Calculated properties

Si3H8 adsorbed on Si-terminated C54-TiSi2(111) precovered with 4.4 CH3CH(CH3)O per nm², 1.36 nm² cell; r²SCAN+rVV10//rev-vdW-DF2 (remark: the same calculation in rev-vdW-DF2 missed its lab check on clean surfaces; the surface itself rearranges; the layer rearranges into a lower form than its reference; an adsorbed state may be short-lived; it may split as it lands; the search may have missed a lower arrangement of the layer; it binds differently on the clean surface); ΔE_ads relative to the clean surface (positive = weaker adsorption) 0.51 eV
As diffusion along the Σ5 (310)[001] symmetric tilt grain boundary in fcc Rh; r2SCAN (remark: this method missed its lab check; may depend on the cell's width); diffusion activation energy along [001], including any defect formation 1.57 eV; diffusion activation energy along [1-30], including any defect formation 2.05 eV; minimum activation energy over directions, referenced to bulk diffusion -1.17 eV; effective boundary activation energy with segregation, Qgb + E_seg, minus the bulk activation energy (lowest-Q direction) -2.21 eV